Calculations on tetragonal LiMg2NS [P4/mmm, tetragonal] with HSE06+BSE yield an optical transition energy (median) of 5.472 eV.
With HSE06+BSE, we obtain for rhombohedral YAuO2 [R-3m, rhombohedral] an optical transition energy (median) of 5.851 eV.
With r2SCAN, we obtain for orthorhombic RbIO3 [Pmn21, orthorhombic] an optical transition energy (median) of 7.928 eV.
With r²SCAN+D3(BJ), we obtain for tetragonal BaHgF4 [P4/mmm, tetragonal] an optical transition energy (median) of 11.87 eV.
With EV93, we obtain for 3R-YCuO2 an optical transition energy (median) of 6.543 eV.
With evGW0@r²SCAN, we obtain for beta-BeO an optical transition energy (median) of 17.87 eV.
Calculations on tetragonal KSrSb [P4/nmm, tetragonal] (cell parameters taken from KCaSb) with PBEsol yield an optical transition energy (median) of 3.327 eV.
With vdW-DF2, we obtain for monoclinic BiNbO4 [C2, monoclinic] an optical transition energy (median) of 6.015 eV.
With r2SCAN, we obtain for cubic K2OsZnC6N6 [Fm-3m, cubic] an optical transition energy (median) of 8.099 eV.
With TASK, we obtain for hexagonal Mg5ZnO6 [P-6m2, hexagonal] an optical transition energy (median) of 13.13 eV.
Calculations on rhombohedral YRbO2 [R-3m, rhombohedral] with EV93 yield an optical transition energy (median) of 8.778 eV.
With PBEsol, we obtain for cubic RbNaO [F-43m, cubic] an optical transition energy (median) of 5.742 eV.